First-principles data

## cubic CdS4Sc2 (Fd-3m)
GW (G₀W₀@r²SCAN) results
calculated energy gap: 2.45 eV
lab value: band gap 2.3 eV (spinel)

## rhombohedral IK2Tl (R-3m)
HSE results
calculated energy gap: 0.00 eV

## W2O4NCl (Pm)
HSE results
calculated energy gap: 1.41 eV

## orthorhombic ordered CsTe0.5Se0.5 (Imm2)
r²SCAN+rVV10 results
calculated energy gap: 1.40 eV

## monoclinic InSe
HSE results
calculated energy gap: 1.23 eV
lab value: InSe (phase not stated): band gap 1.2 eV (approximate)

## monoclinic Cm3O3(BO3) (C2/m)
HSE results
calculated energy gap: 4.65 eV

## rhombohedral Sb2Se2Te (R3m)
HSE results
calculated energy gap: 0.64 eV

## monoclinic Cl2F2O2P2 (P2_1/m)
r²SCAN+rVV10 results
calculated energy gap: 4.57 eV

## Lu2U3O10 (C2/m)
r²SCAN results
calculated energy gap: 0.00 eV

## trigonal O6P2Pb (P-31m)
HSEsol results
calculated energy gap: 4.58 eV

## orthorhombic LaNi6P2 (Cmcm)
r²SCAN results
calculated energy gap: 0.00 eV

## rhombohedral Bi2Ge5Sn2Te10 (R3m)
HSE results
calculated energy gap: 0.44 eV

## cubic Ge7Ir3 (Im-3m)
GGA-PBE results
calculated energy gap: 0.00 eV
lab value: band gap 0 eV (a metal, no gap)

## double perovskite Ca2MgO6W
r²SCAN results
calculated energy gap: 3.83 eV

## rock-salt BrTl
GGA-PBE results
calculated energy gap: 2.30 eV
lab value: BrTl (cubic, Pm-3m): band gap 2.64 eV (4.2 K)

## monoclinic Cs3Cu8Se6 (C2/m)
GGA-PBE results
calculated energy gap: 0.00 eV